DFT results

When chalcopyrite-type zinc tin antimonide (-3% (110) biaxial strain) is calculated with DFT-HSE06, the atomic volume is 30 Å3/atom.

We ran DFT-r2SCAN on PtCo2Ti3Si3 (Cm) (uniaxial strain ∥ [001]: +3%, transverse dimensions constant) and found that its mean nearest-neighbor separation is 2.369 angstrom, its shortest bond length from Pt to its first coordination sphere is 2.468 angstrom and its longest Pt bond length in the first coordination shell is 3.057 angstrom.

When Cu2UAs2 (P-3m1) is calculated with DFT-r2SCAN, the E_f is -0.6 eV/atom.

We ran PET-OMat-S+D3(BJ) (machine-learned potential) on C6H4ClNO2 (P1) (at 6 GPa) and found that its lowest ω_opt(Γ) (< 0 if imaginary) is 101.7 cm⁻¹.

We ran r²SCAN+D3(BJ) on TiSn2S4Se2 (C2/m) and found that its atomic volume is 23 Å3/atom.

We ran DFT-HSE06 on γ-In4Cu9 and found that its D(E) averaged from about 0.4 eV below to about 0.4 eV above EF is 0.137 states/eV per atom.

We ran DFT-HSE06 on Rh2MgCa2 (Immm) and found that its atomic volume is 21 Å3/atom.

We ran MACE-MPA-0 (machine-learned potential) on tetragonal calcium titanate (I4/mcm) (uniaxial strain ε = -1.5% along [110]) and found that its lowest ω_opt(Γ) (< 0 if imaginary) is -112.0 cm⁻¹.